{"formula": "substrate-free 1L 2H-MoS2 with one Na adatom", "xc": "rev-vdW-DF2", "lowest-energy charge state for a mid-gap Fermi level [e]": 1}
{"formula": "Re-on-W substitutional defect in unsupported monolayer 2H-WSe2 subjected to 2% equibiaxial compression", "xc": "rev-vdW-DF2", "lowest-energy charge state for a mid-gap Fermi level [e]": 1}
{"formula": "vanadium on W's site in free-standing monolayer WS2 (2H) under 2% biaxial compression", "xc": "HSE06", "lowest-energy charge state for a mid-gap Fermi level [e]": -1, "maximum stable charge state [e]": 0.00, "minimum stable defect charge q_min [e]": -1}
{"formula": "Si on N's site in free-standing monolayer h-BN", "xc": "dielectric-dependent range-separated hybrid r²SCAN", "lowest-energy charge state for a mid-gap Fermi level [e]": 0.00, "maximum stable charge state [e]": 1, "minimum stable defect charge q_min [e]": -1}
{"formula": "Sn_In defect in a free-standing InSe monolayer", "xc": "HSE06", "lowest-energy charge state for a mid-gap Fermi level [e]": 1, "maximum stable charge state [e]": 1, "minimum stable defect charge q_min [e]": -1}
{"formula": "Pd on Mo's site in free-standing monolayer 2H-MoSe2", "xc": "r²SCAN+rVV10", "lowest-energy charge state for a mid-gap Fermi level [e]": 0.00}
{"formula": "C on Cl's site in free-standing monolayer BiOCl", "xc": "dielectric-dependent range-separated hybrid r²SCAN", "remark": "a further charge may be stable", "lowest-energy charge state for a mid-gap Fermi level [e]": 2, "maximum stable charge state [e]": 2, "minimum stable defect charge q_min [e]": -2}
{"formula": "Ni adatom on freestanding monolayer 1T-PtSe2", "xc": "dielectric-dependent range-separated hybrid r²SCAN", "lowest-energy charge state for a mid-gap Fermi level [e]": 0.00, "maximum stable charge state [e]": 1, "minimum stable defect charge q_min [e]": -1}
{"formula": "NH on Te's site in free-standing monolayer 2H-MoTe2", "xc": "HSE06", "remark": "a charge is only barely stable", "lowest-energy charge state for a mid-gap Fermi level [e]": 0.00, "maximum stable charge state [e]": 0.00, "minimum stable defect charge q_min [e]": -1}
{"formula": "substitutional O2 on the S site in freestanding single-layer 1T-PtS2", "xc": "dielectric-dependent range-separated hybrid r²SCAN", "lowest-energy charge state for a mid-gap Fermi level [e]": 0.00, "maximum stable charge state [e]": 1, "minimum stable defect charge q_min [e]": -1}
{"formula": "Cl adatom on freestanding monolayer 1T-ZrS2", "xc": "dielectric-dependent range-separated hybrid r²SCAN", "lowest-energy charge state for a mid-gap Fermi level [e]": -1, "maximum stable charge state [e]": 1, "minimum stable defect charge q_min [e]": -1}
{"formula": "O adatom on freestanding monolayer 1T-SnS2", "xc": "rev-vdW-DF2", "lowest-energy charge state for a mid-gap Fermi level [e]": 0.00}